Calculated properties

crystal  symmetry  case  functional  result
rhombohedral BiInNa$_{2}$I$_{6}$  R3, no. 146  -1% (0001) biaxial strain  PBEsol  calculated smallest direct gap 1.312 eV
tetragonal ZnAg$_{2}$SiO$_{4}$  I-4, no. 82  -  BEEF-vdW  hole mass (harmonic mean over directions) 2.332 m_e; median energy of the optical transitions 7.710 eV